DFT results

According to LDA, the (1 1 0) facet of TiVC2 (P4/mmm, no. 123) (6.3 Å thick) has a vacuum work function of 4.11 eV.

At the LDA level, a sheet of SbP (Aem2) (3 layers) (remark: doubtful) shows a N(E) within ~0.2 eV of EF of 0.107 states/eV per atom.